hydroxylated h-La₂O₃(0001) with 10.0 OH nm⁻², Hf atom (in C4H13HfN2O; bonded to O and 2 N, and to 3 O of the surface) of the adsorbed product of the step O-Hf(NMe2)3* + H2O → O-Hf(NMe2)2(OH)* + HNMe2 (earlier: Hf(NMe2)4 binds at O-H and loses NMe2 as HNMe2), adsorbed at a surface density of 0.83 × 10¹⁴ per cm² / r2SCAN on r2SCAN+rVV10 geometries (remark: one of several forms of this termination; the surface is metastable, as it has a lower form; the product may have lower forms) / Q_Bader of Hf (ground state): 2.55 e